According to PBEsol, AuCa₂N in Fm3̄m (at 5 GPa) (remark: doubtful: the gap is so narrow that the bands may be inverted) has a hole mass (harmonic mean over directions) of 0.225 m_e. According to PBE, ordered Ba$_{0.5}$Sr$_{0.5}$ZrO$_3$ in #25 (remark: doubtful) has a hole mass (harmonic mean over directions) of 1.262 m_e.